First-principles data

According to r2SCAN, Rh5Sn7 (space group I4mm) has an rms group velocity of electrons at the Fermi energy of 4.23 10⁵ m/s.